Task: estimate the r2SCAN result for vacancy-trapped nitrogen in Cu (Fm-3m, No. 225) (N at a site neighboring 5 Cu).
Answer: closest N-Cu contact 1.89 Å and distance from N to the nearest ideal Cu lattice site (vacant) 1.63 Å

Q: What does r2SCAN give for an O atom (bonded to 2 Ga and 1 Zn; 2.86 Å from the defect) at an O vacancy holding one H (charge -1; as H on metal; the missing O was bonded to 2 Ga and 1 Zn; nearest metals Zn at 1.7 Å, Ga at 1.7 Å, Ga at 2.9 Å, Ga at 3.5 Å and In at 3.8 Å) in amorphous InGaZnO4 of low density (4.75 g/cm³) (remark: not checked against measurements; a learned potential made the glass; metals trap two of the electrons, and in HSE06 such forms are almost never as stable as charge +1; without the cell's charged background, about 0.2 eV higher per unit of positive charge; with the core hole its sign may differ)?
A: The initial-state contribution to the O 1s binding energy shift from the average over O atoms in the defect-free film is -0.12 eV and the defect-induced initial-state shift in the O 1s binding energy of the same atom is -0.25 eV.

Task: estimate the LDA result for cerium-doped Hf0.5Zr0.5O2, monoclinic P21/c polymorph, 6.25% cation-site doping (ε_xx = ε_yy = +2% referred to the polar phase's (001) plane, this phase's own lowest-energy orientation, one SQS realization, Hf15Zr15Ce2O64) (remark: not checked against measurements).
Answer: shortest axis of the pseudocubic unit cell 5.116 Å, b_pc (a_pc ≤ b_pc ≤ c_pc) 5.125 Å and longest pseudocubic axis 5.319 Å

Q: What does RPBE//r2SCAN+rVV10 give for the etch step (*Si)2(*SiH)Si(OH) + HBr(g) → (*Si)2(*SiH)SiBr + H2O(g) (HBr replacing OH) on Si(100) 2×1 with each dimer OH-capped on one atom and H-capped on the other, the OH-capped atoms all on the same side of the row (cell area 1.18 nm²) (remark: r2SCAN+rVV10 missed its lab check on barriers; a higher saddle may lie on the way; the saddle covers only a later part of the step)?
A: The activation barrier relative to the initial state is 0.46 eV, the energy of the TS referenced to the separated reactants is 0.59 eV and the overall barrier including desorption (largest rise from any state to a later one) is 0.67 eV.

Task: estimate the rev-vdW-DF2 result for the reaction MoO(NH2)Cl* → MoO(HCl)(NH)* on Mo/N-terminated β-Mo2N(001).
Answer: d_TS(N-H), breaking bond 2.15 Å, forming Cl-H bond distance at the TS 1.32 Å, magnitude of the TS imaginary frequency with the slab atoms held fixed 312 1/cm, net Bader charge of the adsorbate at the transition state -0.72 e and ZPE(TS) − ZPE(reactant state) -0.19 eV

Q: What does r2SCAN+rVV10 give for an O atom (in C3H10NOSi; bonded to H and Si; accepting an H bond from O, donating an H bond to O) of the adsorbed product of the step O-SiMe2(NMe2)* + H2O → O-SiMe(NMe2)(OH)* + CH4 (earlier: SiMe2(NMe2)2 binds at O-H and loses NMe2 as HNMe2) on α-cristobalite SiO2(101) surface with 4.9 single silanol groups per nm² (0.61 nm⁻² coverage) (remark: the product may have lower forms)?
A: The bonded O–H distance is 0.97 Å, the bonded O–Si distance is 1.65 Å, the H···A distance as acceptor A in O–H···A is 1.80 Å, the H-bond distance between its own H and the accepting O atom is 1.91 Å and the height z (z = 0 at the top heavy atom of the adsorbate-free surface) is 1.1 Å.

Task: estimate the PBEsol result for Zn on Al's site next to a vacancy of Al in alpha-Al2O3 (R-3c) (in the lowest form on its migration path) (remark: the pair may not be bound; a rival form or path lies close; not checked against measurements).
Answer: relaxation volume for q = -4, E_F at the VBM 13.6 Å^3 and trace of the relaxation volume tensor for q = -4, E_F at the CBM -19.2 Å^3

Task: estimate the RPBE-D3//r2SCAN+rVV10 result for trisilylamine adsorbed on amorphous Si3N4 with 4.3 NH2 and 4.3 NH per nm² (not dissociated, surface concentration 0.86E14 cm-2) (remark: not checked against measurements; one small patch, and a learned potential made the glass; the surface is metastable, as it has a lower form).
Answer: E_ad (negative values indicate attraction to the surface) -0.73 eV

Task: estimate the r2SCAN result for Si:Sb (Fd-3m, [Sb] = 7.7×10²⁰ cm⁻³, 1.56% of Si sites) (neutral dopants arranged periodically, fixed undoped r2SCAN cell, without spin-orbit interaction) (remark: the same calculation in HSE06 missed its lab check).
Answer: calculated energy gap change due to doping, between the band edges of host character -0.019 eV

Q: What does PBEsol on HSE06 geometries give for hydrogen at an interstitial site adjacent to a substitutional aluminum impurity at the hafnium site (H_i–Al_Hf) in monoclinic HfO2 (charge -1, spin 1/2, about C1 symmetry, nucleus: Hf with 7 O at 2.07 to 2.23 Å, 3.26 Å from the atom with the most spin) (remark: this charge is never the stable one)?
A: The net unpaired spin inside the atomic Voronoi polyhedron is 0.128 electrons.

Q: What does scalar-relativistic MP2 give for an isolated pair of neutral C and Re atoms (lowest electronic state found, relative to the separate atoms) (remark: not checked against measurements; lacks spin-orbit coupling, which matters here)?
A: The interaction energy at a separation of 0.8 Å is 123.8 eV, the interaction energy at a separation of 0.9 Å is 69.96 eV, the interaction energy at a separation of 1 Å is 38.33 eV, the interaction energy at a separation of 1.1 Å is 19.36 eV, the interaction energy at a separation of 1.2 Å is 7.940 eV and the interaction energy at a separation of 1.3 Å is 1.041 eV.

Q: What does rev-vdW-DF2//r2SCAN+rVV10 give for bis(diethylamino)silane adsorbed on a full inhibitor layer of aniline (bound by aniline → C6H6N* + ½ H2; 2.6 per nm²) on clean Mo(110) surface (supercell area of 1.54 nm²) (remark: not checked against measurements)?
A: The molecular adsorption energy, E(surface + molecule) − E(surface) − E(molecule) is -0.68 eV.

Task: estimate the PBEsol result for diffusion of aluminum-site magnesium via aluminum vacancies in AlN (path: the lowest for long-range travel within one plane, charge -4) (remark: the pair may not be bound; not checked against measurements).
Answer: activation energy for migration 2.17 eV

Task: estimate the rev-vdW-DF2 result for the SiC/Ru(0001) adsorption system.
Answer: Bader charge on the adsorbate (net) -0.35 e, change in work function due to adsorption of one adsorbate per 1.02 nm² -0.02 eV and harmonic ν_max of the adsorbate 689 1/cm

Task: estimate the PBEsol result for monoclinic (P21/c) Hf0.75Zr0.25O2 with uncompensated vacancies on 1.56% of the O sites (stress-free, one quasi-random Hf24Zr8O63 cell) (remark: not checked against measurements).
Answer: shortest axis of the pseudocubic unit cell 5.102 Å, b_pc (a_pc ≤ b_pc ≤ c_pc) 5.188 Å and longest pseudocubic axis 5.269 Å

Task: estimate the r2SCAN ΔSCF result for an O atom (neighbours Ga at 1.92 Å (which has 5 O), Ga at 1.94 Å (5 O), Zn at 2.03 Å (4 O), In at 2.43 Å (6 O)) in a-In–Ga–Zn–O with cation ratio In:Ga:Zn = 2:3:1 (quenched sample no. 1, free of defects) (remark: not checked against measurements; a learned potential made the glass).
Answer: O 1s core-level shift (CLS) from the mean O binding energy in the pristine film 0.00 eV